{"formula": "TlBaClF4", "sg": "C2/m", "xc": "r2SCAN shifted to the HSE06 gap", "refractive index at long wavelengths": 1.54, "electronic permittivity": 2.37, "refractive index at 589 nm": 1.56, "birefringence at long wavelengths": 0.127, "birefringence at 589 nm": 0.142, "Abbe number": 34}